{"formula": "titanium aluminum carbide Ti2AlC", "sg": "P6_3/mmc", "case": "Sb interstitial migration", "xc": "RPBE on r2SCAN geometries", "remark": "not checked against measurements", "activation energy for migration within the (001) plane [eV]": 1.33, "Em (3D), upper bound [eV]": 8.70, "dissolution energy of Sb at the rate-limiting saddle point (reference: bulk antimony) [eV]": 1.53}
{"formula": "(101)-oriented alpha-cristobalite SiO2 with 4.9 Q3 Si-OH surface sites per nm²", "case": "band of the torsion of OH2 bonded to La (mixed with the rock of OH2 bonded to La; one mode per cell) at the reacting site after the step La-O-H* + Hf(NMe2)4 → La-O-Hf(NMe2)3* + HNMe2 (earlier: LaCp3 binds at O-H and loses Cp as CpH, then H2O replaces the grafted group's Cp with OH, releasing CpH (twice)), 1.6 nm² surface cell", "xc": "r2SCAN+rVV10", "remark": "such values missed their lab check in r2SCAN+rVV10; other bonds also changed, which the equation doesn't show; the product may have lower forms", "harmonic frequency [1/cm]": 530, "ν̃_harm with H replaced by ²H [1/cm]": 393}
{"formula": "hexagonal La2O3", "case": "pair made of a substitutional F impurity at the O site and a substitutional Ge impurity at the La site, charge state -1, total spin 1/2, O site with CN = 4 (avg. O–La 2.39 Å), point group ≈ C1", "xc": "PBEsol on HSE06 geometries", "remark": "this charge is never the stable one", "sum of F atomic spin populations [electrons]": 0.01, "sum of Ge atomic spin populations [electrons]": 0.43, "sum of La atomic spin populations [electrons]": 0.21, "sum of O atomic spin populations [electrons]": 0.35}
{"formula": "the reaction CH3CH2OH* → CH3CH2O* + H* on Ru(0001) precovered with 2.0 CH2CHCHCH2 per nm²", "case": "1.02 nm² cell", "xc": "rev-vdW-DF2", "stretched O-H bond length in the TS geometry (bond breaking) [Å]": 1.42, "absolute value of the transition-state imaginary frequency, frozen slab [1/cm]": 1093, "net adsorbate charge at the transition state from Bader analysis [e]": -0.41, "ZPE(TS) − ZPE(reactant state) [eV]": -0.23}
{"formula": "bare m-HfO2(-111) surface", "case": "F atom (bonded to Hf of the surface) of reacted hexafluorobutadiene (split into C4F5 (on Hf and O) and F (on Hf)), adsorbed at a surface density of 0.76 × 10¹⁴ per cm²", "xc": "HSE06 ΔSCF on r2SCAN+rVV10 geometries", "remark": "not checked against measurements; other products may be lower", "core-level F 1s binding-energy shift relative to F bonded to C in gaseous C4F6, F-C 1.35 Å [eV]": -5.11}
{"formula": "clean NiSi(010) slab (Miller indices referred to the Pnma cell with b shortest)", "case": "O atom (bonded to C; O-C 1.14 Å; one of 3 alike) of intact adsorbed dicobalt hexacarbonyl tert-butylacetylene, adsorbed at a surface density of 0.44 × 10¹⁴ per cm²", "xc": "r2SCAN ΔSCF on r2SCAN+rVV10 geometries", "remark": "its lab check passed, but had no case like this; the thin slab distorts; the surface is metastable, as it has a lower form; partly dissociated, with a bond stretched by over 18%; a bond of the surface opens; a charge-transfer final state, so the main line may lie higher", "EB(O 1s) (EF = 0, calibrated to one experimental line) [eV]": 532.79}
{"formula": "gaseous Mo(OAc)2", "case": "name: bis(acetato)molybdenum", "xc": "binary-encounter-Bethe (BEB) theory on G0W0 levels//ωB97X-D3(BJ)", "remark": "not checked against measurements", "total ionisation cross section σ_ion for 10 eV electrons [Å²]": 0.471, "total ionisation cross section σ_ion for 12 eV electrons [Å²]": 1.20, "total ionisation cross section σ_ion for 15 eV electrons [Å²]": 3.13, "total ionisation cross section σ_ion for 20 eV electrons [Å²]": 7.38, "total ionisation cross section σ_ion for 30 eV electrons [Å²]": 13.8, "total ionisation cross section σ_ion for 50 eV electrons [Å²]": 19.6}
{"formula": "slab of Si(100)-(2×1) with each dimer atom capped by one H and 0.8 caps per nm² subsequently exchanged for Br", "case": "recoil ejection of SiBr from the surface, kick along the outward normal to the group SiBr as a whole, which has 3 Si-Si bonds to the surface and whose Si lies 2.08 Å below the highest atom, 1.18 nm² cell at 0 K, one trajectory after a recoil of 19.06 eV, the departing fragment being the kicked atoms with any ligands that hung on them, less any that have broken away", "xc": "r2SCAN molecular dynamics", "largest surface-ward force on the departing fragment [eV/Å]": 4.59, "height of the departing fragment above its starting position at the greatest restoring force [Å]": 1.21}
{"formula": "bare InP(111)A(2×2) slab", "case": "reaction Zn(CH3)2(g) → ZnCH3* + CH3* (dissociative adsorption; ZnCH3 goes to the P atom and CH3 to the In atom) at two bonded surface atoms (bare In and bare P), 1.80 nm² supercell", "xc": "r2SCAN+rVV10", "remark": "this method missed its lab check on barriers", "energy barrier measured from the adsorbed state [eV]": 0.04, "apparent barrier referenced to separated reactants [eV]": -0.51, "energy barrier of the reverse step [eV]": 1.37, "Ea,overall (largest energy increase from any state to a later one) [eV]": 0.04}
{"formula": "cyclo[CH(SiCl)CHCHCHCH] adsorbed on a Sc/Si-terminated ScSi(010) slab (axes c < a < b)", "xc": "rev-vdW-DF2", "remark": "this method missed its lab check; some starts fell apart, so it may be short-lived", "reaction energy of formation from gaseous HCl, SiH4, CH4 and H2 [eV]": 4.06}
{"formula": "perovskite SrTiO3 with 2 Na substituting for Sr and 1 O vacancy per 8 formula units", "case": "lowest-energy config. found, stress = 0, SG P1, pseudocubic a ≤ b ≤ c", "xc": "PBEsol", "remark": "the same calculation in r2SCAN+rVV10 missed its lab check; the cell is polar, so this may be a frozen ferroelectric's response; its symmetry isn't settled; omits the quantum motion that keeps real SrTiO3 non-polar", "frequency of the soft mode polarized along a [1/cm]": 21, "soft TO mode frequency for E ∥ b [1/cm]": 92, "soft-mode frequency along the c axis [1/cm]": 105, "proportion of the ionic dielectric response along a arising from the soft phonon": 0.22, "fractional soft-mode contribution to ε_ion along b": 0.17, "relative contribution of the soft mode to the lattice dielectric constant along c": 0.11}
{"formula": "CH3C(CH)O* dissociation to CH3CCH* + O* on the CoSi2(110) surface exposing both Co and Si", "xc": "rev-vdW-DF2", "stretched C-O bond length in the TS geometry (bond breaking) [Å]": 1.74, "absolute value of the transition-state imaginary frequency, frozen slab [1/cm]": 363, "net adsorbate charge at the transition state from Bader analysis [e]": -2.03, "ZPE(TS) − ZPE(reactant state) [eV]": -0.06}
{"formula": "intermetallic Al3Ir", "sg": "P6_3/mmc", "case": "pair made of an O interstitial and an Al vacancy, vacant Al 2b site", "xc": "PBEsol + defect scattering theory", "remark": "not checked against measurements; the lattice has imaginary phonons in one or more functionals; may not be converged with the cell's size; less reliable, as a host atom has left its site; may depend on the cell's size", "orientationally averaged specific residual resistivity (dilute limit) [μΩ cm per at.%]": 33.4}
{"formula": "3C-SiC", "sg": "F-43m", "case": "substitutional W impurity at the Si site, 3C polytype, charge 0, spin 1, about Td symmetry, nucleus: Si with 4 C at 1.88 to 1.89 Å, 6.18 Å from the atom with the most spin, mean of 12 alike", "xc": "r2SCAN on HSE06 geometries", "remark": "the isotropic part lacks core polarization", "isotropic hyperfine interaction with the ²⁹Si nucleus [MHz]": -1.44, "b(²⁹Si) (A∥ = a + 2b) [MHz]": -0.10}
{"formula": "rutile-type TiO2 with 1 P on the Ti sublattice and 1 N on the O sublattice per 16-formula-unit cell", "case": "most stable configuration found, cell and ions fully relaxed, Cm symmetry", "xc": "LDA", "remark": "not checked against measurements; the rutile cell is partly reconstructed; the rutile cell can't hold a distortion that may lower it", "theoretical VBM–CBM gap [eV]": 1.94}
{"formula": "amorphous Si3N4 with NH2 and NH surface densities of 4.3 and 4.3 nm⁻²", "case": "etch step (*N)2(*NH)SiF + HCl(g) → (*N)(*NH)SiClF + *NH (HCl breaking the Si-N back bond (to *N)), at the Si atom initially bonded to one F (1.61 Å) and three N (1.70, 1.78, 1.82 Å), 1.78 Å bond cleaved, 1.16 nm² surface cell", "xc": "RPBE//r2SCAN+rVV10", "remark": "r2SCAN+rVV10 missed its lab check on barriers; a higher saddle may lie on the way; a proton is already shared or passed in the adsorbed state; its edge-sharing tetrahedra may be unusually reactive; one patch of a glass that a learned potential made; one site of one small amorphous model; the saddle covers only part of the step; the surface is metastable, as it has a lower form", "activation energy Ea with respect to the adsorbed reactant state [eV]": 1.41}
{"formula": "the gas-phase insertion RhH(CO)4 + GeH2 → Rh(GeH3)(CO)4", "xc": "ωB97X-D3(BJ)", "entropy of the singlet transition state relative to the separated reactants at 298 K and 1 bar [J/(mol K)]": -150.5, "ΔZPVE from the separated reactants to the singlet TS [kJ mol⁻¹]": 6.2}
{"formula": "hydroxylated MgO(111), with 13.1 bridging OH per nm²", "case": "band of the antisymmetric C-H stretch of CH3 bonded to N (3 modes per cell) at the reacting site after the step O-H* + Hf(NMe2)4 → O-Hf(NMe2)3* + HNMe2, 0.9 nm² surface cell", "xc": "PBEsol", "remark": "the product may have lower forms", "average length of the bonds undergoing the stretching vibration [Å]": 1.106}
{"formula": "Ga2O3 (amorphous)", "case": "O atom (bonded to 3 Ga; 2.56 Å from the defect) at an O vacancy holding two H (charge +2; as one H on metal and a hydroxyl; the missing O was bonded to 3 Ga; nearest metals Ga at 1.9 Å, Ga at 2.3 Å, Ga at 2.5 Å, Ga at 2.7 Å and Ga at 2.9 Å)", "xc": "r2SCAN", "remark": "not checked against measurements; a learned potential made the glass; without the cell's charged background, about 0.2 eV higher per unit of positive charge; with the core hole its sign may differ", "initial-state O 1s core-level binding energy shift relative to the O average in the defect-free film [eV]": 0.46, "ΔEB(O 1s, initial state) with respect to the same site in the defect-free cell [eV]": -0.13}
{"formula": "ZrSiO4", "sg": "I4_1/amd", "case": "pair made of a substitutional N impurity at the O site and a substitutional P impurity at the Si site, charge -1, spin 1/2, about C1 symmetry, nucleus: Zr with 8 O at 2.20 to 2.32 Å, with the most spin", "xc": "DD-PBE0 on HSE06 geometries", "remark": "this charge is never the stable one", "Voronoi spin population of the atom [electrons]": 0.725}
{"formula": "Si4O5N2 film on the Si(001) substrate", "case": "O atom (bonded to 2 Si at 1.59 to 1.66 Å with an angle of 149°; 2.7 Å from the defect's centre; 0.7 Å into the amorphous Si4O5N2 from the interface) at a regular Si-Si bond with added F (charge -1; 1.0 Å into the Si from the interface) in a stack", "xc": "r2SCAN ΔSCF on HSE06 geometries", "remark": "atoms' shifts narrowly missed their lab check; one small model of the interface; atoms move off their sites; a bond of the stack has broken", "O 1s core-level shift relative to the same atom in the defect-free structure [eV]": -0.93}
{"formula": "amorphous In-Ga mixed oxide with a molar In-to-Ga ratio of 1:2", "case": "nearest metal to an H on metal at interstitial H (charge -1)", "xc": "LAK ΔSCF on r2SCAN geometries", "remark": "not checked against measurements; a learned potential made the glass; without the cell's charged background, about 0.2 eV higher per unit of positive charge; some sites include a lasting rearrangement of the glass; most sites probably have a lower form", "In 3d binding energy minus its mean value in the defect-free film (minimum over 10 In sites) [eV]": -0.75, "Eb(In 3d, highest of 10 In sites) − Eb(In 3d, defect-free film mean) [eV]": 0.31, "mean In 3d binding-energy shift of the 3 sites coordinated by 4 O and 1 H, referenced to the mean for In in the defect-free film [eV]": -0.02, "mean In 3d binding-energy shift of the 6 sites coordinated by 5 O and 1 H, referenced to the mean for In in the defect-free film [eV]": -0.20}
{"formula": "polar orthorhombic (Pca21) HfO2 with Sc on 6.25% of the cation sites and H on 3.12% of the anion sites", "case": "stress-free, one quasi-random Hf30Sc2O62H2 cell, uniform polarization reversal through the tetragonal structure", "xc": "HSE06 on r2SCAN+rVV10 geometries", "theoretical VBM–CBM gap (at the transition state) [eV]": 6.01}
{"formula": "gallium nitride GaN", "case": "pair made of a substitutional Fe impurity at the Ga site and a N self-interstitial, net magnetization 3 μB (q = +1), 4 μB (q = 0), metastable geometry for q = +1", "xc": "r2SCAN", "remark": "may be a broken-symmetry spin state; such barriers missed their lab check, and real ones can be far lower", "classical electron-capture energy barrier from the crossing of the configuration-coordinate curves, initial charge +1 [eV]": 0.34, "Marcus activation energy for electron capture by the defect in charge state +1 [eV]": 0.36, "classical hole capture barrier at charge 0 from the configuration coordinate diagram [eV]": 0.12, "Marcus barrier for valence-band hole capture by the 0 charge state [eV]": 0.09}
{"formula": "InGaZnO4 quenched into the amorphous state at 3 K ps⁻¹", "case": "O atom (neighbours Ga at 1.84 Å (which has 3 O), Ga at 1.85 Å (5 O), In at 2.24 Å (6 O); 3.25 Å from the defect) at an O vacancy holding one H (charge -1; as H on metal; the missing O was bonded to 2 Ga and 2 Zn; nearest metals Ga at 1.6 Å, Zn at 1.7 Å, Zn at 2.0 Å, Ga at 2.5 Å and Zn at 3.4 Å)", "xc": "LAK ΔSCF on r2SCAN geometries", "remark": "not checked against measurements; a learned potential made the glass; it may ionize in a larger cell; metals trap two of the electrons, and in HSE06 such forms are almost never as stable as charge +1; without the cell's charged background, about 0.2 eV higher per unit of positive charge", "core-electron binding energy shift ΔCEBE of O 1s from the O mean in the defect-free film [eV]": -0.79}
{"formula": "monoclinic ZrO2(010) sandwiched between TiN(001) electrodes with an excess of 5.5 O atoms/nm²", "case": "N atom (bonded to 1 N at 1.34 Å and 3 Ti at 2.03 to 2.08 Å; 2.5 Å from the defect's centre; 0.4 Å into the electrode from the electrode's outer plane) at interstitial F (2.4 Å into the electrode from the electrode's outer plane) in a stack", "xc": "PBEsol ΔSCF on r2SCAN geometries", "remark": "atoms' shifts narrowly missed their lab check; one small model of the interface; includes a wider rearrangement of the stack; atoms move off their sites", "N 1s core-level shift relative to the same atom in the defect-free structure [eV]": 0.73, "ΔEB^initial(N 1s) vs. the same atom without the defect [eV]": 0.45, "screening part of the defect-induced N 1s core-level shift (same atom, with vs. without the defect) [eV]": 0.28}
{"formula": "amorphous Ga-Zn mixed oxide with a molar Ga-to-Zn ratio of 2:1", "case": "O atom (of those within 4 Å) whose 1s level changes most at interstitial H (charge -1)", "xc": "LAK ΔSCF on r2SCAN geometries", "remark": "not checked against measurements; a learned potential made the glass; some sites include a lasting rearrangement of the glass; most sites probably have a lower form", "1σ scatter in ΔEB(O 1s) over 32 sites [eV]": 0.44}
{"formula": "hydroxylated w-ZnO(0001) with a bridging OH coverage of 5.6 nm⁻²", "case": "surface Zn atom (bonded to 3 O, and to C of the adsorbate; 1.2 Å below the adsorbate-free surface's top heavy atom) beside intact adsorbed acetylacetone (enol), adsorbed at a surface density of 0.92 × 10¹⁴ per cm²", "xc": "HSE06 ΔSCF on r2SCAN+rVV10 geometries", "remark": "the slab has an unscreened polarization field; the slab's own field lowers the top's lines by roughly 0.2 eV against the substrate's; its calibration, in a metal, may not carry over; at best metastable, as a reacted form is lower; a bond of the surface opens", "Zn 2p3/2 BE (vs. E_vac of the adsorbate-free surface, one-point calibration to experiment) [eV]": 1024.36}
{"formula": "Mo", "sg": "Im-3m", "case": "Mg_Mo-C_i pair, 108 atoms in the defect-free supercell", "xc": "PBEsol on rescaled r2SCAN geometries", "remark": "not checked against measurements; the interaction reaches far, so further shells and periodic images may matter", "binding energy of the lowest-energy configuration found (positive = attractive) [eV]": 0.232}
{"formula": "TiCl2(OAc)⁺ formation from gas-phase TiCl3(OAc) (e⁻ + TiCl3(OAc) → TiCl2(OAc)⁺ + Cl + 2e⁻)", "xc": "CCSD(T)//ωB97X-D3(BJ)", "remark": "not checked against measurements; some of this molecule's thresholds have a large triples correction", "thermochemical threshold Eth(0 K) [eV]": 11.22}
{"formula": "one Co atom on defect-free freestanding single-layer 1T-TiS2", "xc": "r2SCAN+rVV10", "remark": "not checked against measurements", "out-of-plane migration barrier through the layer, starting at the deepest site [eV]": 2.06}
{"formula": "amorphous mixed oxide of indium, gallium and zinc in the atomic proportions 1:3:6", "case": "mean spectrum of 8 random O atoms, non-defective cell, melt-quench realization 5, spectrum broadened by 1 eV, photon energies calibrated using the experimental ZnO peak", "xc": "r2SCAN with a full core hole", "remark": "not checked against measurements; a learned potential made the glass", "absorption cross-section at the only O K-edge peak [Mb]": 1.00}